Computed values

When the initial uptake of HfCl4 with no inhibitor on Cu2O(100) with 5.6 bridging OH per nm² (a model of copper's native oxide) versus amorphous SiO2 with 4.1 OH per nm² (precursor at 10 Pa) is calculated with transition-state theory on optB88-vdW//r²SCAN+rVV10 (no better than guessing on published processes) (remark: r2SCAN+rVV10 missed its lab check on sticking probabilities; first steps on ideal surfaces, not a film's selectivity; one patch of a glass that a learned potential made; the slab has a lower form; this approach missed its lab check on selectivity), the log10 of the uptake rate ratio, surface-oxidized Cu versus SiO₂, 150 °C is 0.0, the log10 of the uptake rate ratio, surface-oxidized Cu versus SiO₂, 250 °C is 0.0 and the log10 of the uptake rate ratio, surface-oxidized Cu versus SiO₂, 350 °C is 0.0.